Computed values

When a gain peak (mostly the O-H stretch of OH bonded to two Hf) in the infrared difference spectrum (after less before, reacting groups only, field normal to the surface, 20 cm-1 line width) of the step O-H* + HfCl4 → O-HfCl3* + HCl on hydroxyl-terminated monoclinic HfO2(-111) with 2.3 terminal and 2.3 bridged OH per nm² (slab model with a cell area of 1.3 nm²) is calculated with r2SCAN+rVV10 (remark: not checked against measurements; the product may have lower forms), the integrated absorption intensity A gained per cell, as for one IR line of equal height is 1.7 km/mol.

When a gain peak (mostly the O-H stretch of hydrogen-bonded OH bonded to Si) in the infrared difference spectrum (after less before, reacting groups only, field normal to the surface, 20 cm-1 line width) of the step O-H* + RuCp2 → O-Ru(C5H5)* + CpH on hydroxylated (101) face of α-cristobalite SiO2 with 4.9 OH nm⁻² present as single silanols (slab model with a cell area of 1.6 nm²) is calculated with r2SCAN+rVV10 (remark: not checked against measurements; the product may have lower forms), the integrated absorption intensity A gained per cell, as for one IR line of equal height is 17 km/mol.

When a gain peak (mostly the scissor of NH2 bonded to two Si) in the infrared difference spectrum (after less before, reacting groups only, field normal to the surface, 20 cm-1 line width) of the step N-MoCl4* + NH3 → N-MoCl3(NH2)* + HCl (earlier: MoCl5 binds at N-H and loses Cl as HCl; one surface proton had also moved) on (0001)-oriented β-Si3N4 with 6.0 NH2 and 6.0 NH surface species per nm² (slab model with a cell area of 1.5 nm²) is calculated with r2SCAN+rVV10 (remark: not checked against measurements; the product may have lower forms), the integrated absorption intensity A gained per cell, as for one IR line of equal height is 6.7 km/mol.

We ran r2SCAN+rVV10 on a gain peak (mostly the antisymmetric C-H stretch of CH3 bonded to Si; the higher in wavenumber of 2 such) in the infrared difference spectrum (after less before, reacting groups only, field normal to the surface, 20 cm-1 line width) of the step O-H* + SiMe2(NMe2)2 → O-SiMe2(NMe2)* + HNMe2 on hydroxylated alpha-Al2O3 (0001) carrying 15.3 × 10¹⁴ bridging OH/cm² (slab model with a cell area of 1.4 nm²) (remark: not checked against measurements; the product may have lower forms) and found that its integrated absorption intensity A gained per cell, as for one IR line of equal height is 2.8 km/mol.

When a gain peak (mostly the symmetric Si-H stretch of SiH2 bonded to Si) in the infrared difference spectrum (after less before, reacting groups only, field normal to the surface, 20 cm-1 line width) of the step Si2H6(g) → Si2H5* + H* (at the two atoms of one dimer (bare Si and bare Ge)) on bare Si(001)-2×1 (slab model with a cell area of 2.4 nm²) is calculated with r2SCAN+rVV10 (remark: not checked against measurements; this method's intensities are noisy on Si and Ge, and weak ones by twofold or more; the product may have lower forms), the integrated absorption intensity A gained per cell, as for one IR line of equal height is 12 km/mol.

We ran r2SCAN+rVV10 on a gain peak (mostly the antisymmetric C-H stretch of CH3 bonded to N; the higher in wavenumber of 2 such) in the infrared difference spectrum (after less before, reacting groups only, field normal to the surface, 20 cm-1 line width) of the step Ge-H* + Hf(NMe2)4 → Ge-Hf(NMe2)3* + HNMe2 on Ge(100)-(2×1), with one H on each dimer atom (1.3 nm² cell) (remark: not checked against measurements; this method's intensities are noisy on Si and Ge, and weak ones by twofold or more; the product may have lower forms) and found that its integrated absorption intensity A gained per cell, as for one IR line of equal height is 7.8 km/mol.

We ran r2SCAN+rVV10 on a gain peak (mostly the N-H stretch of NH bonded to three Al) in the infrared difference spectrum (after less before, reacting groups only, field normal to the surface, 20 cm-1 line width) of the step N2H4(g) → N2H3* + H* (at two bonded surface atoms (bare Al and bare N)) on clean AlN(10-10) (slab model with a cell area of 1.2 nm²) (remark: not checked against measurements; the product may have lower forms) and found that its integrated absorption intensity A gained per cell, as for one IR line of equal height is 3.3 km/mol.